Ir2CoZn, (110) film, about 8 Å thick
functional: hybrid DFT (HSE06)
electronic density of states near the Fermi level (within about 0.2 eV): 0.471 states/eV per atom
spin polarisation near the Fermi level: 2.11 %
highest spin moment of any atom: 2.104 μB

LaAu₂Ag₂ (space group I4/mmm)
functional: EV93
electronic density of states near the Fermi level (within about 0.2 eV): 0.415 states/eV per atom

NbMo₃ (space group Fm-3m), (110) facet, film thickness 6.7 Å
functional: r2SCAN+D3(BJ)-ATM
electronic density of states near the Fermi level (within about 0.2 eV): 1.090 states/eV per atom

LaHfGe₃ (space group P6₃/mmc), (11-20) facet, film thickness 9.6 Å
functional: DFT (PBEsol)
electronic density of states near the Fermi level (within about 0.2 eV): 0.405 states/eV per atom

LaPtAs (space group I4₁md)
functional: WC
electronic density of states near the Fermi level (within about 0.2 eV): 0.482 states/eV per atom

HfNbAg, (100) film, thickness ≈ 8 Å
functional: MGGAC
electronic density of states near the Fermi level (within about 0.2 eV): 0.758 states/eV per atom

Heusler ScPd₂Al, (110) facet, film thickness 11.1 Å
functional: hybrid DFT (HSE06)
electronic density of states near the Fermi level (within about 0.2 eV): 0.475 states/eV per atom

La₃Pt₂In₃ (space group P-62m)
functional: DFT (r2SCAN)
electronic density of states near the Fermi level (within about 0.2 eV): 0.662 states/eV per atom